With evGW0@PBEsol, we obtain for Ba2PbGeO6 in P2_1, No. 4 a theoretical smallest direct gap of 3.552 eV.
With r2SCAN+SOC, we obtain for Rb2AuF in Cmcm, No. 63 a volume of 30.0 Å³/atom.
Calculations on Ba2SrAs2 in P-3m1, No. 164 (+0.75% biaxial strain in the (0001) plane) with LDA (remark: without LO-TO splitting) yield a top optical phonon of 145 cm-1.
Calculations on Mg3CdTe2S2 in Cmm2, No. 35 with r²SCAN yield a theoretical band gap of 1.84 eV.
With HSE06, we obtain for FeIn3 in P4_2/mnm, No. 136 (on the lattice of RuIn3) a density of states within about 0.4 eV of the Fermi level of 0.324 states/eV per atom, a spin polarisation near the Fermi level of 15.35 % and a largest spin moment on one atom of 2.949 μB.
Calculations on Ir5Tl in Cmmm, No. 65 with HSE06 yield a theoretical band gap of 0.00 eV.
Calculations on Hg6SSeTe4 in P3m1, No. 156 with PBEsol yield a shear modulus (Hill average) of 13.25 GPa, a Young's modulus (Hill average) of 36.15 GPa, an elastic constant C11 of 62.17 GPa, an elastic constant C12 of 38.24 GPa, an elastic constant C13 of 30.82 GPa and an elastic constant C33 of 75.26 GPa.
Calculations on AgAuAl2O4 in P-6m2, No. 187 (1 + 1 superlattice) with PBEsol yield a volume of 11.0 Å³/atom.